Calculated properties

Formula	Symmetry	Method	Result	observed
Fe5Mo	C2/m	DFT-PBEsol	mean distance from the Fe site to its first shell of neighbours 2.614 Å	-
Ga3Hg3Sb2AsTe3	Cm	optB88-vdW	density of states within about 0.4 eV of the Fermi level 0.072 states/eV per atom	-
stannite-type ZnAg2GeS4	-	B3LYP	calculated band gap 2.01 eV	band gap = 2.5 eV (tetragonal)
Pb2TiHfO6	P4mm	DFT-PBEsol	volume 13.3 Å³/atom	-